| compound | symmetry | case | theory | adsorption energy of N by RPBE [eV] |
|---|---|---|---|---|
| orthorhombic BaCuGe | Pnma, No. 62 | (001)-oriented surface | RPBE | 0.17 |
| Th2Ni2In | P4/mbm | (201) surface | RPBE | -1.42 |
| hexagonal LiLaP | P6$_3$/mmc, No. 194 | (0001)-oriented surface | RPBE | -2.85 |